Q: What does r2SCAN+SOC + a Boltzmann size-effect model give for WPt2 (Immm) (averaged over orientations, single crystal with fully diffuse surfaces) (remark: not checked against measurements; its bulk resistivity comes from a calculation that missed its lab check)?
A: The electrical resistivity as a 5 nm thin film at 295 K is 44.7 micro-ohm cm, the electrical resistivity as a 10 nm thin film at 295 K is 36.8 micro-ohm cm, the electrical resistivity as a 20 nm thin film at 295 K is 32.8 micro-ohm cm and the electrical resistivity as a 50 nm thin film at 295 K is 30.5 micro-ohm cm.

Q: What does r2SCAN + a Boltzmann size-effect model give for Nb5B6 (Cmmm, No. 65) ((011) top surface, current in that plane and perpendicular to [100], single crystal with fully diffuse surfaces, with the a axis shorter than b) (remark: not checked against measurements; its bulk resistivity comes from a calculation that missed its lab check)?
A: The electrical resistivity as a 5 nm thin film at 295 K is 23.4 micro-ohm cm, the electrical resistivity as a 10 nm thin film at 295 K is 17.8 micro-ohm cm and the electrical resistivity as a 20 nm thin film at 295 K is 14.9 micro-ohm cm.

Task: estimate the r2SCAN + a Boltzmann size-effect model result for LuAlSi (Cmcm) ((111) top surface, current in that plane and perpendicular to [1-10], single crystal with fully diffuse surfaces) (remark: not checked against measurements; its bulk resistivity comes from a calculation that missed its lab check).
Answer: electrical resistivity as a 5 nm thin film at 295 K 28.3 micro-ohm cm, electrical resistivity as a 10 nm thin film at 295 K 21.6 micro-ohm cm and electrical resistivity as a 20 nm thin film at 295 K 17.6 micro-ohm cm

Q: What does r2SCAN + a Boltzmann size-effect model give for α-tungsten monoboride (I41/amd, No. 141) ((110) top surface, current in that plane and perpendicular to [1-10], single crystal with fully diffuse surfaces) (remark: not checked against measurements; its bulk resistivity comes from a calculation that missed its lab check)?
A: The electrical resistivity as a 5 nm thin film at 295 K is 32.7 micro-ohm cm, the electrical resistivity as a 10 nm thin film at 295 K is 25.8 micro-ohm cm and the electrical resistivity as a 20 nm thin film at 295 K is 22.1 micro-ohm cm.

Task: estimate the PBEsol + a Boltzmann size-effect model result for Ta3B4 (Immm, No. 71) (averaged over orientations, single crystal with fully diffuse surfaces) (remark: not checked against measurements; its bulk resistivity comes from a calculation that missed its lab check).
Answer: electrical resistivity as a 5 nm thin film at 295 K 18.8 micro-ohm cm, electrical resistivity as a 10 nm thin film at 295 K 14.1 micro-ohm cm, electrical resistivity as a 20 nm thin film at 295 K 11.5 micro-ohm cm and electrical resistivity as a 50 nm thin film at 295 K 9.94 micro-ohm cm

Q: What does r2SCAN+SOC + a Boltzmann size-effect model give for CaAg2 (Imma, No. 74) (averaged over orientations, single crystal with fully diffuse surfaces) (remark: not checked against measurements; its bulk resistivity comes from a calculation that missed its lab check)?
A: The electrical resistivity as a 5 nm thin film at 295 K is 22.8 micro-ohm cm, the electrical resistivity as a 10 nm thin film at 295 K is 15.9 micro-ohm cm, the electrical resistivity as a 20 nm thin film at 295 K is 12.0 micro-ohm cm and the electrical resistivity as a 50 nm thin film at 295 K is 9.56 micro-ohm cm.